GFN1-xTB (tight binding) predicts that 21R-SiC (at 6 gigapascals) has a direction-averaged hole mass m_h (harmonic mean) of 0.897 m0. In the lab, SiC (α, hexagonal, P63mc) at ambient pressure shows a hole mass of 1 m_e.

r²SCAN gives rhombohedral PbCd₄Te₅ (lead cadmium telluride) (space group #160) a direction-averaged hole mass m_h (harmonic mean) of 0.636 m0.

mBJ predicts that monoclinic ordered Ba₀.₅Sr₀.₅Bi₂O₆ (space group #12) (remark: doubtful) has a direction-averaged hole mass m_h (harmonic mean) of 5.046 m0.

r2SCAN+D4 predicts that C2N2O (space group Cmce) (remark: doubtful) has a direction-averaged hole mass m_h (harmonic mean) of 2.135 m0.